Calculated properties

Q: What does HSE06+D3(BJ) give for AsOF (space group Pna21) (+3% axial strain along [001] at fixed cross-section)?
A: The calculated smallest valence-to-conduction band gap at the same k-point is 5.581 eV, the strain energy is 1.123 meV per atom and the uniaxial normal stress (compression negative) is 0.693 GPa.

Task: estimate the SCAN+rVV10 result for CdHfN2 (space group R-3m) (-1.6% biaxial strain in the (0001) plane).
Answer: mean atomic volume 12.2 Å³ per atom

Q: What does GAM give for KAg2Cl3 (space group Immm)?
A: The lowest ω_opt(Γ) (< 0 if imaginary) is -53.47 cm^-1, the one-third of the trace of the high-frequency dielectric tensor is 3.115 and the mean long-wavelength refractive index is 1.765.

Q: What does PET-OMat-S (machine-learned potential) give for W8Al3B (space group P422)?
A: The mean atomic volume is 14.8 Å³ per atom.